According to GGA-PBEsol, ordered Ba0.2Sr0.8O (space group C2/m, No. 12) has a volume of 17.6 Å³ per atom.
At the MS0 level, Cu3Au-type Pt3V shows a density of states within about 0.4 eV of the Fermi level of 1.034 states/eV per atom, a spin polarisation near the Fermi level of 66.96 % and a largest spin moment on one atom of 1.647 μB. In experiments on Pt3V (phase not stated), the ordered moment is 1 μB (for V, 1.7 K, atomically ordered).
At the r²SCAN level, a neutral Ga vacancy (site 1 of 3) in GaAlAs2 (space group Pm) (48-atom cell) shows a mean outward shift of the defect site's first shell of neighbours of -0.136 Å and a largest shift of a host atom of 0.148 Å.
At the GGA-PBEsol level, a neutral vacancy on the zinc sublattice (8-fold site) in Zn5AgCa2 (space group P21/m, No. 11) (32-atom supercell, referenced to the pure elements) shows a formation energy of 1.12 eV.
According to HISS, the (010) surface of SrCa5Se6 (space group C2/m) (12.6 Å film) has an ionization energy of 5.24 eV.
At the HSE level, a neutral Sc interstitial in ScNiSi3 (space group Cmmm) (50-atom cell) shows a density of states within about 0.4 eV of the Fermi level of 0.180 states/eV per atom.
According to HSE, substitutional zinc on the cobalt site in Al9Co2Sr (space group P6/mmm, No. 191) (substituted fraction x = 1/4) has a substitution energy of 2.85 eV.
At the PET-OMAD-S (machine-learned potential) level, Cu2YCaGe2 (space group P-3m1, No. 164) shows a formation energy of -0.62 eV per atom.